First-principles data

Within r2SCAN, an O atom (bonded to 2 Ga and 1 Zn; 3.07 Å from the defect) at an O vacancy holding two H (charge +2; as one H on metal and a hydroxyl; the missing O was bonded to 3 Ga and 1 Zn; nearest metals Ga at 1.8 Å, Ga at 2.0 Å, Ga at 2.4 Å, Zn at 2.7 Å and Ga at 3.5 Å) in amorphous oxide with a metal composition of In:Ga:Zn = 1:4:1 (remark: such values missed their lab check; a learned potential made the glass) is found to have a ¹⁷O quadrupolar coupling constant C_Q of 5.87 MHz and an asymmetry parameter η of the electric field gradient tensor of 0.45. Within r2SCAN, an O atom (bonded to 2 In and 2 Zn at 1.95 to 2.24 Å) in amorphous In-Zn oxide (In:Zn = 2:1) (defect-free, quenched sample 8) (remark: such values missed their lab check; a learned potential made the glass) is found to have a ¹⁷O quadrupolar coupling constant C_Q of 1.79 MHz and an asymmetry parameter η of the electric field gradient tensor of 0.83.